crystal  theory  remark  electron injection barrier [eV]  hole injection barrier [eV]
NbAl3 on Ge (001)  r2SCAN with HSE06 band edges  this method failed its lab check  0.52  0.13
YRh2 (111) [Fd-3m]/MoSe2 (0001) [P63/mmc] Schottky contact  r2SCAN+rVV10 with HSE06 band edges  this method failed a lab check: a barrier's change between two metals on one substrate  0.40  1.00
Er3Si5 on Si(110), with segregated Ga  r2SCAN with HSE06 band edges  this method failed its lab check; 4f levels left out  0.65  0.47
Hf2Si on GaN (000-1)  r2SCAN with HSE06 band edges  this method failed its lab check  0.84  2.31